crystal  space group  theory  K$_{0}$ [GPa]
Co$_{2}$HgAs$_{2}$  I4/mmm  DFT-r2SCAN  26
Cu$_{2}$Mg$_{2}$PH$_{4}$Cl$_{7}$  Pc  DFT-r2SCAN  15
Ti$_{4}$As$_{3}$  I$\bar{4}$3d  DFT-r2SCAN  141
BaTmCuS3  P21/m  DFT-r2SCAN  59